According to vdW-DF-cx, As5Te4 in P-3m1 has a ρ of 6.53 g/cm³, an energy above the convex hull of competing phases of 54 meV per atom and a N(E_F) of 0.45 per eV per atom.

According to evGW0, Pt2HfS6 in P-31m has a calculated bandgap of 2.14 eV.

According to Meep, on r2SCAN, ErTaRu2 in Fm-3m has a wire grid polarizer contrast ratio at 365 nm of 47.6 dB and a WGP transmission T (λ = 365 nm) of 61 %.

At the DFT (r2SCAN) level, the (111) surface of Cu4B9Se9 in P-1 shows a γ_surf of 0.06 J/m2.

At the HSE06, on the structure from r2SCAN+rVV10, of the electrons alone, at long wavelengths level, PtSnSe in P2_13 shows a HSE06 birefringence of 0.000 and a refractive index n (HSE06) of 4.442.

According to r2SCAN+DMFT at 600 K, RbCrVO3F3 in P21/m (double counting: following, kelvin: 600) has a percentage of magnetic-ion-derived states at the poorer edge of the DMFT gap E_g, reported as 0 if E_g is zero or set by a wide band of 7 %.

At the DFT (r2SCAN) level, LiMn9Ge8Te18 in Cmmm shows a net magnetic moment μ of 0.13 μB/atom.

According to DFT (r2SCAN), LiAlSi2As4 in I-4 has a ρ of 3.75 g/cm³, an energy above the convex hull of competing phases of 17 meV per atom and a crystal binding energy relative to isolated atoms of 3.61 eV atom⁻¹.

At the DFT (r2SCAN) level, CuP2 in P2_1/c shows a shear modulus of 59 GPa.

At the DFT (r2SCAN) level, HfTiSnO6 in Pna2_1 shows a ρ of 7.16 g/cm³ and an energy above the convex hull of competing phases of 25 meV per atom.

At the DFT (r2SCAN) level, ScIr2In in Fm-3m shows a net magnetic moment μ of 0.00 μB/atom.

According to DFT (r2SCAN), K2Na9LiAl2As6 in P1 has a shear modulus of 16 GPa and an E of 39 GPa.